We ran r2SCAN+rVV10 shifted to the HSE06 gap on Rb5LiSb2 (P6_3/mmc, No. 194) and found that its zero-frequency electronic refractive index is 2.46, its high-frequency relative permittivity is 6.07, its refractive index at 589 nm is 3.20, its long-wavelength birefringence is 0.149, its refractive-index anisotropy at 589 nm is 0.684 and its photon energy at which the direct absorption coefficient reaches 1 μm⁻¹ is 1.21 eV.